{"formula": "bare Ru(0001) surface", "case": "reaction Ru(EtCp)(NC4H4) → Ru(EtCp)* + NC4H4* (Ru(EtCp)(NC4H4) = (ethylcyclopentadienyl)(pyrrolyl)ruthenium) at a full inhibitor layer of bis(dimethylamino)dimethylsilane (bound by SiMe2(NMe2)2 → SiC6H17N2* + ½ H2; 1.9 per nm²), less one molecule per cell,, 1.57 nm² cell", "xc": "optB88-vdW//r2SCAN+rVV10", "remark": "not checked against measurements", "reaction energy from the separated reactants to the adsorbed products [eV]": -2.48}